Within r2SCAN, triclinic Ca<sub>4</sub>AlZr<sub>4</sub>Ge<sub>7</sub>O<sub>28</sub> (P1, #1) is found to have a B<sub>0</sub> of 123 GPa.
Within r2SCAN, orthorhombic CaHfO<sub>3</sub> is found to have a B<sub>0</sub> of 170 GPa.
Within r2SCAN, orthorhombic Zr<sub>4</sub>MoZn<sub>3</sub> (Cmmm, #65) is found to have a B<sub>0</sub> of 119 GPa.
Within r2SCAN, tetragonal Zr<sub>4</sub>Au<sub>3</sub> (I4/mmm, #139) is found to have a B<sub>0</sub> of 131 GPa.
Within r2SCAN+rVV10, ilmenite-type CuVO<sub>3</sub> (R-3, #148) is found to have a B<sub>0</sub> of 178 GPa.
Ag2HgSiSeS3 (Pc) was studied in r2SCAN+rVV10, where its B<sub>0</sub> equals 50 GPa.
orthorhombic K<sub>2</sub>MgTe<sub>2</sub> (Ibam, #72) was studied in r2SCAN+rVV10, where its B<sub>0</sub> equals 19 GPa.
Within r2SCAN, hexagonal SrLa<sub>2</sub>Cu<sub>6</sub> (P6/mmm, #191) is found to have a B<sub>0</sub> of 64 GPa.
Rb2S2 (P-62m) was studied in r2SCAN+rVV10, where its B<sub>0</sub> equals 20 GPa.
SrZn2O3 (Immm) was studied in r2SCAN+rVV10, where its B<sub>0</sub> equals 138 GPa.
trigonal LiSmCu<sub>2</sub>P<sub>2</sub> (P-3m1, #164) was studied in r2SCAN, where its B<sub>0</sub> equals 97 GPa.
Within r2SCAN, LaGaTe2 (R-3m) is found to have a B<sub>0</sub> of 30 GPa.
Within r2SCAN+rVV10, hexagonal Eu<sub>2</sub>Y (P6<sub>3</sub>/mmc, #194) is found to have a B<sub>0</sub> of 24 GPa.
Within r2SCAN, rhombohedral Mn<sub>3</sub>Ge<sub>2</sub> (R-3m, #166) is found to have a B<sub>0</sub> of 72 GPa.
Within r2SCAN, monoclinic Ta<sub>6</sub>NbW<sub>3</sub> (P2<sub>1</sub>/m, #11) is found to have a B<sub>0</sub> of 228 GPa.
BaGa2As2 (P2/m) was studied in r2SCAN, where its B<sub>0</sub> equals 53 GPa.